DFT results

Formula, System, Theory, Remark, net spin magnetisation per cell [μ_B], Maximum site-projected spin moment [μ_B]
defect chalcopyrite CdGa2S4, "zinc substituting for gallium (site 2 of 2), 1 of 10 replaced", GGA-PBE, doubtful, 0.107, 0.009